First-principles data

ωB97M-V/SMD//B3LYP-D4 gives the aqueous SiF$_3$-GeH$_3$ + OH⁻ reaction (Si–Ge cleavage, SiGe cluster model) (microsolvated by 3 extra waters, 1 mol/L etchant, associative route) (remark: this method missed its lab check) an electronic energy of the fourth intermediate relative to the separated reactants (with the bond broken and a new group on the center) of -116.2 kJ/mol, an electronic energy of the fifth transition state relative to the separated reactants (H transfer) of -108.9 kJ/mol and an electronic energy of the product complex relative to the separated reactants of -236.5 kJ/mol.

PBEsol on r2SCAN geometries predicts that a-SiOₓ, x = 1.5, with a single Sn interstitial (charge state +1, E$_F$ at midgap, averaged over the lowest-energy site of each cell) (remark: not checked against measurements; the glass is a bond-switching model) has a solution energy (against bulk Sn) of 2.80 eV and a solution energy (against a free Sn atom) of -0.77 eV.